First-principles data

crystal  symmetry  functional  theoretical minimum vertical band gap [eV]
orthorhombic SeTeZr  #24  r2SCAN  1.645